Zr-Fe-Co compound Zr2FeCo2 in Immm | SevenNet-l3i5 (machine-learned potential) | lowest zone-center optical phonon frequency (negative if imaginary) 73.67 cm-1
C2H9N4O4As in Cc, at 1.5 GPa | rVV10 | lowest zone-center optical phonon frequency (negative if imaginary) 41.62 cm-1
BeCd3S2Se2 in R3m | r²SCAN | lowest zone-center optical phonon frequency (negative if imaginary) 28.38 cm-1
MoFe2Ni5 in I4/mmm | PET-OMat-S (machine-learned potential) | lowest zone-center optical phonon frequency (negative if imaginary) 99.96 cm-1
Ir-Ni-Fe-Ag compound IrNiFe2Ag3 in Cm | SevenNet-l3i5 (machine-learned potential) | lowest zone-center optical phonon frequency (negative if imaginary) 55.46 cm-1
TaPd2Cu in I4/mmm | HISS | lowest zone-center optical phonon frequency (negative if imaginary) 142.2 cm-1
BaSi2 (barium silicide) in P4332, +1.5% biaxial strain in the (001) plane, other dimensions held | GGA-PBEsol | lowest zone-center optical phonon frequency (negative if imaginary) 52.68 cm-1
In2MoWN6 in R3 | GGA-PBEsol | lowest zone-center optical phonon frequency (negative if imaginary) 128.4 cm-1 | average high-frequency dielectric constant 12.31 | onset energy of strong light absorption (abs. coeff. 10/μm) 1.878 eV | reflectance R at λ = 589 nm 45.79 % | index of refraction n for 589 nm light 4.924 | index of refraction n for 193 nm light 1.889